{"compound": "Ba₃Zn₂P₄", "space_group": "C2/m", "method": "AM05", "volume per atom [A^3/atom]": 25.0}
{"compound": "W3S7O2", "space_group": "Cmmm", "method": "PET-MAD-S 1.6 (machine-learned potential)", "volume per atom [A^3/atom]": 24.3}
{"compound": "SrCaNiZn", "space_group": "R3m", "method": "r²SCAN+rVV10", "volume per atom [A^3/atom]": 28.4}
{"compound": "AuCoS₂", "space_group": "P6₃/mmc", "method": "DFT (r2SCAN)", "volume per atom [A^3/atom]": 16.8}
{"compound": "Zr2Co2Sn", "space_group": "Cmmm", "method": "DFT-PBEsol", "volume per atom [A^3/atom]": 17.0}
{"compound": "CrCoNiPt", "space_group": "Pmmm", "method": "DFT-PBEsol", "remark": "doubtful", "volume per atom [A^3/atom]": 11.9}
{"compound": "Ni₃AgAl₄", "space_group": "Im3̄m", "method": "DFT-PBEsol", "volume per atom [A^3/atom]": 12.8}
{"compound": "WCu5PtNi", "space_group": "I4mm", "method": "MACE-MPA-0 (machine-learned potential)", "volume per atom [A^3/atom]": 12.9}
{"compound": "LaAg₂Al₂", "space_group": "P4/nmm", "method": "DFT (r2SCAN)", "volume per atom [A^3/atom]": 21.3}
{"compound": "Mg4HfZr3Cu3AgIn4", "space_group": "R3m", "method": "DFT (r2SCAN)", "volume per atom [A^3/atom]": 19.3}
{"compound": "Sr₃Zn₂Ga", "space_group": "P3̄m1", "method": "MACE-MPA-0 (machine-learned potential)", "volume per atom [A^3/atom]": 30.2}
{"compound": "Sr2Cu3O5", "space_group": "Cmmm", "method": "SevenNet-0 (machine-learned potential)", "volume per atom [A^3/atom]": 13.6}